{"compound": "SnSi3", "space_group": "Imm2", "system": "-1.6% uniaxial strain along [001]", "method": "PBEsol", "energy relative to the unstrained cell [meV/atom]": 2.230, "uniaxial stress, positive in tension [GPa]": -1.908}
{"compound": "Al2H2SSe", "space_group": "P1, #1", "method": "r2SCAN", "remark": "doubtful", "hole mass (harmonic mean over directions) [m_e]": 2.613}